First-principles data

crystal & space group & case & functional & remark & result \\
\hline
Ru & P63/mmc & free-standing 0.7 nm thick (10-10) film, 6 atomic layers, both faces Ru-terminated and cut 0.78 Å above the next layer, with 8.7 O atoms/nm² adsorbed in an ordered layer on the top face, 300 K, current along [1-210] & RPBE on rescaled r2SCAN geometries & not checked against measurements; functionals differ widely on its moments & Sharvin conductance per unit width 12.5 G₀/nm; ballistic conductance normalised to cross-sectional area 1.36 ×10¹⁵ S/m²; Sharvin conductance per unit area relative to the bulk value 0.951; σ/σ$_{bulk}$ (same constant τ) 0.602; percentage of ballistic conductance carried by majority-spin electrons 50 %; ballistic conductance relative to the clean film along the same crystal direction 0.783 \\
AlIr & Pm$\bar{3}$m & free-standing 3.03 nm thick (111) film, 35 atomic layers, both faces Al-terminated, 300 K, current along [1-21] & RPBE on rescaled r2SCAN geometries & not checked against measurements & Sharvin conductance per unit width 11.7 G₀/nm; ballistic conductance normalised to cross-sectional area 0.296 ×10¹⁵ S/m²; Sharvin conductance per unit area relative to the bulk value 0.906; σ/σ$_{bulk}$ (same constant τ) 0.742 \\
Pt & Fm-3m & free-standing 1.11 nm thick (110) film, 8 atomic layers, 300 K, current along [1-10] & RPBE on rescaled PBEsol geometries & not checked against measurements & Sharvin conductance per unit width 26.2 G₀/nm; ballistic conductance normalised to cross-sectional area 1.80 ×10¹⁵ S/m²; Sharvin conductance per unit area relative to the bulk value 0.896; σ/σ$_{bulk}$ (same constant τ) 0.716 \\
nickel monosilicide & Pnma & free-standing 1.84 nm thick (010) film, 11 atomic layers, with 3.5 H atoms/nm² adsorbed in an ordered layer on the top face, 300 K, current along [100] & PBEsol on rescaled r2SCAN geometries & not checked against measurements & ballistic conductance per unit width for a Fermi level shift of -0.2 eV 10.9 G₀/nm; ballistic conductance per unit width for a Fermi level shift of -0.1 eV 11.5 G₀/nm; ballistic conductance per unit width for a Fermi level shift of +0.1 eV 12.3 G₀/nm; ballistic conductance per unit width for a Fermi level shift of +0.2 eV 12.3 G₀/nm \\
MoP & P-6m2 & free-standing 0.84 nm thick (10-10) film, 6 atomic layers, unlike faces with the top one P-terminated, 300 K, current along [1-210] & RPBE on rescaled r2SCAN geometries & not checked against measurements & Sharvin conductance per unit width 7.69 G₀/nm; ballistic conductance normalised to cross-sectional area 0.704 ×10¹⁵ S/m²; Sharvin conductance per unit area relative to the bulk value 1.17; σ/σ$_{bulk}$ (same constant τ) 0.660 \\
MoSi2 & I4/mmm & free-standing 0.78 nm thick (001) film, 6 atomic layers, both faces Si-terminated and cut 1.29 Å above the next Mo layer, with 9.7 N atoms/nm² adsorbed in an ordered layer on the top face, 300 K, current along [110] & DFT (r2SCAN) & not checked against measurements & ballistic conductance per unit width for a Fermi level shift of -0.2 eV 4.34 G₀/nm; ballistic conductance per unit width for a Fermi level shift of -0.1 eV 4.94 G₀/nm; ballistic conductance per unit width for a Fermi level shift of +0.1 eV 6.72 G₀/nm; ballistic conductance per unit width for a Fermi level shift of +0.2 eV 6.45 G₀/nm \\
RuAl & Pm-3m & free-standing 1.05 nm thick (110) film, 5 atomic layers, with 7.9 O atoms/nm² adsorbed in an ordered layer on the top face, 300 K, current along [1-10] & RPBE on rescaled r2SCAN geometries & not checked against measurements; functionals differ widely on its moments & ballistic conductance per unit width for a Fermi level shift of -0.2 eV 11.2 G₀/nm; ballistic conductance per unit width for a Fermi level shift of -0.1 eV 10.8 G₀/nm; ballistic conductance per unit width for a Fermi level shift of +0.1 eV 9.38 G₀/nm; ballistic conductance per unit width for a Fermi level shift of +0.2 eV 7.82 G₀/nm \\
Ir & Fm-3m & free-standing 2.22 nm thick (111) film, 10 atomic layers, 300 K, current along [10-1] & DFT (r2SCAN) & not checked against measurements & ballistic conductance per unit width for a Fermi level shift of -0.2 eV 50.2 G₀/nm; ballistic conductance per unit width for a Fermi level shift of -0.1 eV 50.0 G₀/nm; ballistic conductance per unit width for a Fermi level shift of +0.1 eV 51.0 G₀/nm; ballistic conductance per unit width for a Fermi level shift of +0.2 eV 48.6 G₀/nm \\
RhAl & Pm-3m & free-standing 3.01 nm thick (111) film, 35 atomic layers, both faces Al-terminated, 300 K, current along [10-1] & PBEsol + non-self-consistent spin-orbit coupling on rescaled r2SCAN geometries & not checked against measurements & Sharvin conductance per unit width 14.6 G₀/nm; ballistic conductance normalised to cross-sectional area 0.376 ×10¹⁵ S/m²; Sharvin conductance per unit area relative to the bulk value 0.893; σ/σ$_{bulk}$ (same constant τ) 0.681 \\
scandium trialuminide & Pm$\bar{3}$m & free-standing 1.42 nm thick (111) film, 6 atomic layers, 300 K, current along [1-21] & RPBE on rescaled r2SCAN geometries & not checked against measurements & ballistic conductance per unit width for a Fermi level shift of -0.2 eV 8.53 G₀/nm; ballistic conductance per unit width for a Fermi level shift of -0.1 eV 7.58 G₀/nm; ballistic conductance per unit width for a Fermi level shift of +0.1 eV 6.94 G₀/nm; ballistic conductance per unit width for a Fermi level shift of +0.2 eV 6.48 G₀/nm \\
NbAs & I41md & free-standing 0.69 nm thick (100) film, 4 atomic layers, 300 K, current along [001] & PBEsol + non-self-consistent spin-orbit coupling on rescaled r2SCAN geometries & not checked against measurements; a slightly lower magnetic state may exist & ballistic conductance per unit width for a Fermi level shift of -0.2 eV 0.820 G₀/nm; ballistic conductance per unit width for a Fermi level shift of -0.1 eV 1.35 G₀/nm; ballistic conductance per unit width for a Fermi level shift of +0.1 eV 2.30 G₀/nm; ballistic conductance per unit width for a Fermi level shift of +0.2 eV 2.48 G₀/nm \\
titanium disilicide & Fddd & free-standing 1.7 nm thick (001) film, with a the shortest axis and c the longest, 8 atomic layers, 300 K, current along [100] & PBEsol on rescaled r2SCAN geometries & not checked against measurements & Sharvin conductance per unit width 11.3 G₀/nm; ballistic conductance normalised to cross-sectional area 0.516 ×10¹⁵ S/m²; Sharvin conductance per unit area relative to the bulk value 0.768; σ/σ$_{bulk}$ (same constant τ) 0.542 \\
copper & Fm$\bar{3}$m & free-standing 0.25 nm thick (110) film, 2 atomic layers, 300 K, current along [001] & PBEsol on rescaled r2SCAN geometries & not checked against measurements & ballistic conductance per unit width for a Fermi level shift of -0.2 eV 4.04 G₀/nm; ballistic conductance per unit width for a Fermi level shift of -0.1 eV 4.27 G₀/nm; ballistic conductance per unit width for a Fermi level shift of +0.1 eV 4.60 G₀/nm; ballistic conductance per unit width for a Fermi level shift of +0.2 eV 4.76 G₀/nm \\
columbium & Im$\bar{3}$m & free-standing 1.88 nm thick (110) film, 8 atomic layers, 300 K, current along [001] & PBEsol + non-self-consistent spin-orbit coupling on rescaled r2SCAN geometries & not checked against measurements & ballistic conductance per unit width for a Fermi level shift of -0.2 eV 45.9 G₀/nm; ballistic conductance per unit width for a Fermi level shift of -0.1 eV 42.4 G₀/nm; ballistic conductance per unit width for a Fermi level shift of +0.1 eV 39.0 G₀/nm; ballistic conductance per unit width for a Fermi level shift of +0.2 eV 36.3 G₀/nm \\
zirconium(III) nitride & Fm$\bar{3}$m & free-standing 0.69 nm thick (100) film, 3 atomic layers, 300 K, current along [011] & RPBE on rescaled r2SCAN geometries & not checked against measurements & ballistic conductance per unit width for a Fermi level shift of -0.2 eV 7.57 G₀/nm; ballistic conductance per unit width for a Fermi level shift of -0.1 eV 8.25 G₀/nm; ballistic conductance per unit width for a Fermi level shift of +0.1 eV 8.74 G₀/nm; ballistic conductance per unit width for a Fermi level shift of +0.2 eV 9.17 G₀/nm \\
vanadium disilicide & P6$_2$22 & free-standing 0.42 nm thick (0001) film, 2 atomic layers, 300 K, current along [11-20] & PBEsol on rescaled r2SCAN geometries & not checked against measurements & Sharvin conductance per unit width 2.50 G₀/nm; ballistic conductance normalised to cross-sectional area 0.460 ×10¹⁵ S/m²; Sharvin conductance per unit area relative to the bulk value 1.07; σ/σ$_{bulk}$ (same constant τ) 1.76; proportion of the ballistic conductance G$_{bal}$ in the spin channel with the higher transmission 50 % \\
cobalt monoaluminide & Pm$\bar{3}$m & free-standing 0.8 nm thick (110) film, 4 atomic layers, with 8.9 H atoms/nm² adsorbed in an ordered layer on the top face, 300 K, current along [1-10] & r2SCAN on rescaled PBEsol geometries & not checked against measurements & ballistic conductance per unit width for a Fermi level shift of -0.2 eV 6.20 G₀/nm; ballistic conductance per unit width for a Fermi level shift of -0.1 eV 5.90 G₀/nm; ballistic conductance per unit width for a Fermi level shift of +0.1 eV 4.82 G₀/nm; ballistic conductance per unit width for a Fermi level shift of +0.2 eV 4.35 G₀/nm \\
cobalt monosilicide & P2$_1$3 & free-standing 0.44 nm thick (100) film, 8 atomic layers, both faces Co/Si-terminated and cut 0.87 Å above the next Co/Si layer, 300 K, current along the more conductive in-plane <100> axis & RPBE on rescaled r2SCAN geometries & not checked against measurements; the relaxation wasn't fully converged; functionals differ widely on its moments; a lower magnetic state may have been missed & Sharvin conductance per unit width 2.08 G₀/nm; ballistic conductance normalised to cross-sectional area 0.362 ×10¹⁵ S/m²; Sharvin conductance per unit area relative to the bulk value 4.80; σ/σ$_{bulk}$ (same constant τ) 5.75 \\
elemental tantalum & Im$\bar{3}$m & free-standing 0.66 nm thick (100) film, 4 atomic layers, 300 K, current along [001] & DFT (r2SCAN) & not checked against measurements & ballistic conductance per unit width for a Fermi level shift of -0.2 eV 7.68 G₀/nm; ballistic conductance per unit width for a Fermi level shift of -0.1 eV 5.73 G₀/nm; ballistic conductance per unit width for a Fermi level shift of +0.1 eV 7.38 G₀/nm; ballistic conductance per unit width for a Fermi level shift of +0.2 eV 9.20 G₀/nm \\
niobium monophosphide & I4$_1$md & free-standing 1.17 nm thick (100) film, 7 atomic layers, 300 K, current along [010] & DFT (r2SCAN) & not checked against measurements; magnetic here, unlike the bulk, perhaps spuriously; functionals differ widely on its moments & Sharvin conductance per unit width 3.98 G₀/nm; ballistic conductance normalised to cross-sectional area 0.263 ×10¹⁵ S/m²; Sharvin conductance per unit area relative to the bulk value 4.36; σ/σ$_{bulk}$ (same constant τ) 2.05; percentage of ballistic conductance carried by majority-spin electrons 55 % \\
trimolybdenum silicide & Pm$\bar{3}$n & free-standing 0.46 nm thick (111) film, 7 atomic layers, both faces Si-terminated, 300 K, current along [1-21] & RPBE on rescaled r2SCAN geometries & not checked against measurements & Sharvin conductance per unit width 1.87 G₀/nm; ballistic conductance normalised to cross-sectional area 0.313 ×10¹⁵ S/m²; Sharvin conductance per unit area relative to the bulk value 0.403; σ/σ$_{bulk}$ (same constant τ) 0.101 \\
tantalum(III) nitride & P$\bar{6}$m2 & free-standing 0.72 nm thick (0001) film, 5 atomic layers, both faces Ta-terminated, with 6.7 N atoms/nm² adsorbed in an ordered layer on the top face, 300 K, current along [11-20] & RPBE on rescaled r2SCAN geometries & not checked against measurements & Sharvin conductance per unit width 7.02 G₀/nm; ballistic conductance normalised to cross-sectional area 0.747 ×10¹⁵ S/m²; Sharvin conductance per unit area relative to the bulk value 18.1; σ/σ$_{bulk}$ (same constant τ) 15.5 \\
cobalt disilicide & Fm$\bar{3}$m & free-standing 1.24 nm thick (100) film, 9 atomic layers, both faces Si-terminated, with 7.1 N atoms/nm² adsorbed in an ordered layer on the top face, 300 K, current along [001] & DFT (r2SCAN) & not checked against measurements & Sharvin conductance per unit width 9.42 G₀/nm; ballistic conductance normalised to cross-sectional area 0.589 ×10¹⁵ S/m²; Sharvin conductance per unit area relative to the bulk value 0.743; σ/σ$_{bulk}$ (same constant τ) 0.614; ballistic conductance relative to the clean film along the same crystal direction 0.644 \\
metallic silver & Fm$\bar{3}$m & free-standing 1.74 nm thick (110) film, 12 atomic layers, 300 K, current along [1-10] & PBEsol + non-self-consistent spin-orbit coupling on rescaled r2SCAN geometries & not checked against measurements & Sharvin conductance per unit width 21.3 G₀/nm; ballistic conductance normalised to cross-sectional area 0.959 ×10¹⁵ S/m²; Sharvin conductance per unit area relative to the bulk value 1.04; σ/σ$_{bulk}$ (same constant τ) 0.985 \\